crystal & symmetry & system & theory & remark & result & experiment \\
\hline
zinc blende GaP & - & under biaxial strain of +1.2% in the (001) plane & PBE+D3(BJ) & - & hole effective mass m$_h$* harmonically averaged over directions 0.196 m₀; strain energy 2.536 meV atom⁻¹; mean in-plane stress σ$_∥$ (positive = tensile) 1.549 GPa & unstrained GaP (cubic, F-43m): hole mass 0.6 m_e \\
MgAl2GeN4 & I-4 & - & PBEsol & doubtful & hole effective mass m$_h$* harmonically averaged over directions 1.536 m₀ & - \\
KSnP & P63mc & - & r²SCAN & - & hole effective mass m$_h$* harmonically averaged over directions 0.455 m₀ & - \\
ScAlN$_2$ & P4/mmm, no. 123 & +3.6% uniaxial deformation along [110], cell otherwise fixed & mBJ & - & hole effective mass m$_h$* harmonically averaged over directions 0.397 m₀ & - \\
Sc$_2$InN$_3$ & I4/mmm, no. 139 & under biaxial strain of -0.75% in the (001) plane & r²SCAN+rVV10 & doubtful & hole effective mass m$_h$* harmonically averaged over directions 0.483 m₀ & - \\
wurtzite AlN & P63mc & +3% biaxial strain in the (0001) plane & r²SCAN & - & hole effective mass m$_h$* harmonically averaged over directions 0.658 m₀; strain energy 26.46 meV atom⁻¹; mean in-plane stress σ$_∥$ (positive = tensile) 13.06 GPa & - \\
HfSiC2 & R3m & -1.2% biaxial strain in the (0001) plane & PBEsol & doubtful & hole effective mass m$_h$* harmonically averaged over directions 1.151 m₀ & - \\
antifluorite Li$_2$Se & - & +1.5% (001) biaxial strain, out-of-plane dimension fixed & PBE+SOC & - & hole effective mass m$_h$* harmonically averaged over directions 0.570 m₀ & - \\
cubic Cs$_2$AgSbCl$_6$ & - & under biaxial strain of +3.6% in the (111) plane & WC & - & hole effective mass m$_h$* harmonically averaged over directions 0.368 m₀; strain energy 8.704 meV atom⁻¹; mean in-plane stress σ$_∥$ (positive = tensile) 1.288 GPa & - \\
wurtzite ZnO & P63mc & +3.6% biaxial strain in the (0001) plane & PBE+D3(BJ) & - & hole effective mass m$_h$* harmonically averaged over directions 0.466 m₀; strain energy 17.05 meV atom⁻¹; mean in-plane stress σ$_∥$ (positive = tensile) 6.309 GPa & unstrained ZnO (wurtzite, P63mc): hole mass 0.59 m_e \\
wurtzite BeS & - & - & PBE+D3(BJ) & - & hole effective mass m$_h$* harmonically averaged over directions 0.580 m₀ & - \\
InGaAlP$_3$ & P3m1, no. 156 & ε_[0001] = +2.4%, uniaxial & PBEsol & - & hole effective mass m$_h$* harmonically averaged over directions 0.234 m₀; strain energy 5.262 meV atom⁻¹; axial stress under uniaxial loading (tensile positive) 3.276 GPa & - \\